First-principles data

TaRu2RhAl2 (P4mm)
functional: DFT-PBEsol
calculated VBM–CBM gap: 0.0 eV

H4TeY2 (R-3m)
functional: hybrid DFT (HSE06)
bulk elastic modulus: 78 GPa

NbPdPt (I4mm)
functional: SCAN+rVV10
volume: 16 Å³/atom

La2Cu3Ge (Pmm2), on the lattice of La2Zn3Ge
functional: SOGGA11
DOS within ~0.2 eV of E_F: 0.631 states/eV per atom

CdS2Te2Zn3 (Amm2)
functional: DFT-PBEsol
heat of formation: -0.5 eV/atom

NaRhF6 (R-3)
functional: r2SCAN+D3(BJ)
heat of formation: -2.0 eV/atom

C2CdNiO6 (R-3), ε_biax = +2% in the (0001) plane, all other strains zero
functional: sX-LDA
magnetization M: 0.2 μ_B/atom

Co2N (Pnnm)
functional: PET-OMat-S (machine-learned potential)
remark: without LO-TO splitting
top zone-centre optical mode: 628 1/cm